First-principles data

1. Ni$_5$B$_2$ (space group C2/c): r2SCAN unscreened plasma energy of free electrons 3.40 eV, least unscreened plasma energy over polarisations 3.08 eV, lowest plasmon 21.64 eV, plasmonic quality −ε1/ε2 at 633 nm 0.42, sunlight absorbed by an opaque piece 38 %, daylight through a 10 nm film 31 %
2. MgZr$_4$ (space group I4/m): r2SCAN unscreened plasma energy of free electrons 2.96 eV, least unscreened plasma energy over polarisations 2.87 eV, lowest plasmon 15.30 eV, plasmonic quality −ε1/ε2 at 633 nm 0.30, sunlight absorbed by an opaque piece 37 %, daylight through a 10 nm film 23 %
3. Ac$_2$TlIn (space group Fm$\bar{3}$m): r2SCAN unscreened plasma energy of free electrons 4.06 eV, lowest plasmon 10.45 eV, plasmonic quality −ε1/ε2 at 633 nm 0.61, sunlight absorbed by an opaque piece 35 %, daylight through a 10 nm film 24 %, mean interband ε2 from 800 to 2500 nm 41
4. MgPd4PtAs (space group P4/mmm): r2SCAN unscreened plasma energy of free electrons 4.34 eV, least unscreened plasma energy over polarisations 4.00 eV, plasmonic quality −ε1/ε2 at 633 nm 0.32, sunlight absorbed by an opaque piece 38 %, daylight through a 10 nm film 22 %, width of hyperbolic range 0.00 eV